- freestanding (100)-oriented ZrO$_{2}$ thin film 6 cation layers thick, cut from the ferroelectric orthorhombic Pca2_1 phase, polar axis along c, 1×2 supercell, clean surfaces, 2 Ga substituting for Zr in the second cation layer, 1 O vacancy, both per 51 Å² supercell: PBEsol on r2SCAN+rVV10 geometries (remark: not checked against measurements; includes the doped film's leaving its phase) incorporation energy per Ga dopant from β-Ga$_{2}$O$_{3}$, with monoclinic ZrO$_{2}$ as by-product 0.260 eV per Ga, vacuum-level offset of the doped film minus that of the undoped film (dopant-side face relative to the opposite face) -0.02 eV
- a free-standing (0001) film of 7 cation layers cut from wurtzite (P63mc) ZnO, 2×2 cell, with 2 × (OH⁻ added on the positive face and H⁺ added on the negative face), doped with 1 Ga for Zn and 1 N for O per 36 Å² cell, dopants in the outermost cation layer at the polarization's negative face: r2SCAN+rVV10 (remark: not checked against measurements) solution energy (taking up β-Ga2O3 and NH3 and giving off wurtzite ZnO and H2O) 0.247 eV per Ga